DFT results

Y2Ru3Ir (P63/mmc) / DFT (r2SCAN) / Y 4d contribution to N(E$_F$) in states per eV per Y atom 0.33 / Ru 4d contribution to N(E$_F$) in states per eV per Ru atom 1.05 / Ir 5d contribution to N(E$_F$) in states per eV per Ir atom 0.59